First-principles data

- Zn₂HfGe (P4/mmm): r2SCAN meta-GGA D(EF) with spin-orbit interaction 0.33 per eV per atom
- HfSrSb₂ (R3m): r²SCAN+rVV10 D(EF) with spin-orbit interaction 0.21 per eV per atom
- MnAu4Zn3 (P4/mmm): r2SCAN meta-GGA D(EF) with spin-orbit interaction 0.29 per eV per atom
- BiSnPd₆ (P4/mmm): r2SCAN meta-GGA D(EF) with spin-orbit interaction 0.43 per eV per atom
- PdTiSb (P-62m): r2SCAN meta-GGA D(EF) with spin-orbit interaction 0.12 per eV per atom
- PtTi (P2₁/m): r2SCAN meta-GGA D(EF) with spin-orbit interaction 0.62 per eV per atom, atomisation energy per atom including spin-orbit effects 5.90 eV/atom
- Pt₆TaMg (P4/mmm): r2SCAN meta-GGA D(EF) with spin-orbit interaction 0.49 per eV per atom, atomisation energy per atom including spin-orbit effects 5.75 eV/atom
- Sn₂CdCe (P4/mmm): r2SCAN meta-GGA D(EF) with spin-orbit interaction 0.66 per eV per atom
- Bi₂Ni₂Nd (P4/nmm): r2SCAN meta-GGA D(EF) with spin-orbit interaction 0.43 per eV per atom
- Ga₃ZnAu₄Ca₂ (P-4m2): r2SCAN meta-GGA D(EF) with spin-orbit interaction 0.44 per eV per atom
- Ga₃Au₄AgY₂ (P-4m2): r2SCAN meta-GGA D(EF) with spin-orbit interaction 0.48 per eV per atom
- Pu3ICl7 (P3m1): r²SCAN+rVV10 D(EF) with spin-orbit interaction 0.71 per eV per atom
- ReCaRa₂O₆ (Fm-3m): r2SCAN meta-GGA D(EF) with spin-orbit interaction 0.30 per eV per atom
- GaPt₆Nb (P4/mmm): r2SCAN meta-GGA D(EF) with spin-orbit interaction 0.20 per eV per atom
- RuMn₅Ta₆ (Immm): r2SCAN meta-GGA D(EF) with spin-orbit interaction 0.22 per eV per atom, atomisation energy per atom including spin-orbit effects 5.81 eV/atom
- Sn₄Ir₂Sr₃ (C2/m): r2SCAN meta-GGA D(EF) with spin-orbit interaction 0.52 per eV per atom
- Ta6RhPt5 (Immm): r2SCAN meta-GGA D(EF) with spin-orbit interaction 0.50 per eV per atom, atomisation energy per atom including spin-orbit effects 7.01 eV/atom
- Ta₃HfN₆ (P2₁/m): r2SCAN meta-GGA D(EF) with spin-orbit interaction 0.21 per eV per atom, atomisation energy per atom including spin-orbit effects 7.10 eV/atom
- Au₃Ag₆Pd₂ (P-1): r2SCAN meta-GGA D(EF) with spin-orbit interaction 0.29 per eV per atom
- Bi₂RhHo₆ (P-62m): r²SCAN+rVV10 (remark: 4f levels left out) D(EF) with spin-orbit interaction 0.51 per eV per atom
- Ir₂Fe₃Y₂B₄ (Fmmm): r2SCAN meta-GGA D(EF) with spin-orbit interaction 0.15 per eV per atom, atomisation energy per atom including spin-orbit effects 5.90 eV/atom
- Au₆MnMg (C2/m): r2SCAN meta-GGA D(EF) with spin-orbit interaction 0.31 per eV per atom
- Sn₂Al₃AuCa₃ (P-62m): r2SCAN meta-GGA D(EF) with spin-orbit interaction 0.17 per eV per atom
- Ir₄NiCr₃ (I4/mmm): r2SCAN meta-GGA D(EF) with spin-orbit interaction 0.97 per eV per atom, atomisation energy per atom including spin-orbit effects 5.27 eV/atom
- Co₃W₂P (P6₃/mmc): r2SCAN meta-GGA D(EF) with spin-orbit interaction 0.77 per eV per atom, atomisation energy per atom including spin-orbit effects 5.56 eV/atom
- Zr₂Te (C2/m): r²SCAN+rVV10 D(EF) with spin-orbit interaction 0.56 per eV per atom
- SnTa₅B₂ (I4/mcm): r2SCAN meta-GGA D(EF) with spin-orbit interaction 0.35 per eV per atom
- SnZnCuHf (Pmmm): r2SCAN meta-GGA D(EF) with spin-orbit interaction 0.30 per eV per atom
- YbSi2 (P6/mmm): r2SCAN meta-GGA D(EF) with spin-orbit interaction 0.47 per eV per atom
- PtHo₂ (Pnma): r2SCAN meta-GGA D(EF) with spin-orbit interaction 0.88 per eV per atom
- AlNiPt₂ (Cmmm): r2SCAN meta-GGA D(EF) with spin-orbit interaction 0.54 per eV per atom, atomisation energy per atom including spin-orbit effects 5.26 eV/atom
- ScNi2Sb (P63/mmc): r2SCAN meta-GGA D(EF) with spin-orbit interaction 0.74 per eV per atom